DFT results

Calculations on ScCuMn<sub>2</sub>S<sub>4</sub> [No. 123] (at 8 GPa) with DFT-PBE yield a N(E) within ~0.2 eV of E<sub>F</sub> of 0.537 states/eV per atom, a spin polarisation of the electronic states near the Fermi level of 30.05 % and a maximum local spin moment of 1.123 μ_B.

Calculations on VTaC<sub>2</sub> [No. 123] with DFT-PBE yield a N(E) within ~0.2 eV of E<sub>F</sub> of 0.516 states/eV per atom and a mean Fermi speed of 5.096 10⁵ m/s.

With DFT (r2SCAN), we obtain for LaPd<sub>2</sub>As<sub>2</sub> [No. 139] (+1.5% biaxial strain in the (001) plane) a N(E) within ~0.2 eV of E<sub>F</sub> of 0.307 states/eV per atom, a strain energy of 3.287 meV atom⁻¹ and an average in-plane stress (tensile positive) of 1.713 GPa.

Calculations on Pt2BeGa [Fm-3m] with MS2 yield a N(E) within ~0.2 eV of E<sub>F</sub> of 0.454 states/eV per atom and a mean Fermi speed of 7.267 10⁵ m/s.

Calculations on an ultrathin sheet of YCI with DFT (r2SCAN) yield a N(E) within ~0.2 eV of E<sub>F</sub> of 0.296 states/eV per atom.

Calculations on Fe<sub>3</sub>GeS<sub>4</sub>O [No. 187] with DFT-PBE yield a N(E) within ~0.2 eV of E<sub>F</sub> of 1.051 states/eV per atom, a spin polarisation of the electronic states near the Fermi level of -46.73 % and a maximum local spin moment of 3.271 μ_B.

With LAK, we obtain for Hf<sub>2</sub>ZrCN<sub>2</sub> [No. 44] a N(E) within ~0.2 eV of E<sub>F</sub> of 0.244 states/eV per atom.

With DFT-PBE, we obtain for PdPtTe<sub>2</sub> [No. 47] (+3% uniaxial strain along [001]) a N(E) within ~0.2 eV of E<sub>F</sub> of 0.236 states/eV per atom, a mean Fermi speed of 4.525 10⁵ m/s, a strain energy of 4.525 meV atom⁻¹ and a uniaxial stress (+ tensile, − compressive) of 1.695 GPa.

Calculations on TiCoSi [P-62m] with RPBE yield a N(E) within ~0.2 eV of E<sub>F</sub> of 0.794 states/eV per atom.

With DFT-PBEsol, we obtain for TaWMo<sub>2</sub>P<sub>4</sub> [No. 25] a N(E) within ~0.2 eV of E<sub>F</sub> of 0.384 states/eV per atom.

With rev-vdW-DF2, we obtain for SnGe5 [Imm2] (+2.4% biaxial strain in the (100) plane) a N(E) within ~0.2 eV of E<sub>F</sub> of 0.081 states/eV per atom, a strain energy of 10.29 meV atom⁻¹ and an average in-plane stress (tensile positive) of 2.537 GPa.

Calculations on MoSnS4 [P-3m1] with DFT (LDA) yield a N(E) within ~0.2 eV of E<sub>F</sub> of 0.233 states/eV per atom.

With DFT (r2SCAN), we obtain for hexagonal Ni<sub>2</sub>In [No. 194] (at 4 GPa) (remark: doubtful) a N(E) within ~0.2 eV of E<sub>F</sub> of 0.598 states/eV per atom.

Calculations on Ti<sub>4</sub>C<sub>3</sub>N [No. 221] (on the lattice of Zr4C3N) with DFT-PBEsol yield a N(E) within ~0.2 eV of E<sub>F</sub> of 0.292 states/eV per atom.

Calculations on ordered Ta<sub>0.5</sub>Nb<sub>0.5</sub>C [No. 44] with DFT-PBE yield a N(E) within ~0.2 eV of E<sub>F</sub> of 0.841 states/eV per atom and a mean Fermi speed of 3.110 10⁵ m/s.

Calculations on RuNi [No. 123] (-1.5% uniaxial strain along [100]) with WC yield a N(E) within ~0.2 eV of E<sub>F</sub> of 1.349 states/eV per atom and a mean Fermi speed of 3.713 10⁵ m/s.

With DFT-PBE, we obtain for ScNi<sub>2</sub>Si<sub>2</sub> [No. 139] a N(E) within ~0.2 eV of E<sub>F</sub> of 0.681 states/eV per atom.

Calculations on fluorite-type Al<sub>2</sub>Cu [No. 225] with DFT-PBEsol yield a N(E) within ~0.2 eV of E<sub>F</sub> of 0.280 states/eV per atom and a mean Fermi speed of 11.46 10⁵ m/s.

Calculations on Ba<sub>2</sub>BiTaO<sub>6</sub> [No. 123] with LAK yield a N(E) within ~0.2 eV of E<sub>F</sub> of 0.084 states/eV per atom.

With DFT-PBEsol, we obtain for IrPtGeSi [No. 6] a N(E) within ~0.2 eV of E<sub>F</sub> of 0.160 states/eV per atom.

Calculations on Fe<sub>2</sub>CoNi<sub>5</sub> [No. 47] (-1.6% biaxial strain in the (100) plane) with DFT-PBEsol yield a N(E) within ~0.2 eV of E<sub>F</sub> of 0.659 states/eV per atom, a spin polarisation of the electronic states near the Fermi level of -54.79 %, a maximum local spin moment of 2.741 μ_B, a strain energy of 5.337 meV atom⁻¹ and an average in-plane stress (tensile positive) of -5.202 GPa.

Calculations on D022 vanadium trialuminide (+1.2% biaxial strain in the (001) plane) with r2SCAN+rVV10 yield a N(E) within ~0.2 eV of E<sub>F</sub> of 0.218 states/eV per atom, a mean Fermi speed of 1.998 10⁵ m/s, a strain energy of 4.079 meV atom⁻¹ and an average in-plane stress (tensile positive) of 3.752 GPa.

With vdW-DF-C09, we obtain for ilmenite TiFeO<sub>3</sub> (+3% biaxial strain in the (0001) plane, other dimensions held) a N(E) within ~0.2 eV of E<sub>F</sub> of 0.502 states/eV per atom, a spin polarisation of the electronic states near the Fermi level of -100 % and a maximum local spin moment of 3.632 μ_B. When unstrained TiFeO3 (R-3) is measured, the ordered moment is 4 μB (for Fe, approximate, neutron diffraction).

With DFT (LDA), we obtain for VMoN2 [P4/mmm] a N(E) within ~0.2 eV of E<sub>F</sub> of 0.796 states/eV per atom, a mean Fermi speed of 4.033 10⁵ m/s and a maximum local spin moment of 0.001 μ_B.

With DFT-PBEsol, we obtain for PbSi [No. 119] (on the lattice of PbGa) a N(E) within ~0.2 eV of E<sub>F</sub> of 0.553 states/eV per atom and a mean Fermi speed of 10.78 10⁵ m/s.

Calculations on ZrTi2TaVN5 [Imm2] (-4.5% uniaxial strain along [001]) with DFT (r2SCAN) yield a N(E) within ~0.2 eV of E<sub>F</sub> of 0.401 states/eV per atom, a spin polarisation of the electronic states near the Fermi level of 6.08 % and a maximum local spin moment of 1.801 μ_B.

Calculations on Pt2Si [I4/mmm] (+1.2% biaxial strain in the (110) plane) with LDA+SOC yield a N(E) within ~0.2 eV of E<sub>F</sub> of 0.254 states/eV per atom and a mean Fermi speed of 9.764 10⁵ m/s.

Calculations on Cu<sub>3</sub>Ni<sub>3</sub>In<sub>2</sub>Sb<sub>2</sub> [No. 25] (on the lattice of Pd3Ni3In2Sb2) with LAK yield a N(E) within ~0.2 eV of E<sub>F</sub> of 0.364 states/eV per atom.

Calculations on FeAlNP [No. 156] (on the lattice of FeAlNAs) with PW91 yield a N(E) within ~0.2 eV of E<sub>F</sub> of 0.777 states/eV per atom, a mean Fermi speed of 2.488 10⁵ m/s, a spin polarisation of the electronic states near the Fermi level of -42.73 % and a maximum local spin moment of 3.244 μ_B.

With DFT (LDA), we obtain for Hf<sub>2</sub>Nb<sub>2</sub>CrN<sub>5</sub> [No. 139] (-1.2% biaxial strain in the (001) plane) a N(E) within ~0.2 eV of E<sub>F</sub> of 0.438 states/eV per atom, a spin polarisation of the electronic states near the Fermi level of 13.40 % and a maximum local spin moment of 2.076 μ_B.

With revTPSS, we obtain for BaVSe<sub>3</sub> [No. 194] (no spin) a N(E) within ~0.2 eV of E<sub>F</sub> of 0.955 states/eV per atom.

With DFT-PBE, we obtain for RbCuScN<sub>2</sub> [No. 115] (+1% uniaxial strain along [100]) a N(E) within ~0.2 eV of E<sub>F</sub> of 0.522 states/eV per atom, a spin polarisation of the electronic states near the Fermi level of 20.79 %, a maximum local spin moment of 0.214 μ_B, a strain energy of 0.088 meV atom⁻¹ and a uniaxial stress (+ tensile, − compressive) of 0.331 GPa.